LDA predicts that Zn substituting for Ga (Zn_Ga) (site 1 of 5) in Ga5AlN5As (#156) (site fraction 1/20) (remark: doubtful: it includes the strain energy of another functional's geometry) has a substitution energy E_sub of 0.30 eV.